Within a mean-field microkinetic model on r²SCAN+rVV10//rev-vdW-DF2 (worse than guessing on published processes), W-on-W(110) thermal ALD (WOF4 → AlH3(N(CH3)3)) (doses: 10 Pa for 2 s then 100 Pa for 10 s, with 5 s purges) (remark: this model missed its lab check; saturation is unsure, as dense layers rebuild the surface; no growth of W, with solid Al2O3 favoured; that may be false, as this functional puts deposition too far uphill) is found to have a net GPC (W, 100 °C) of 0.00 atoms/nm².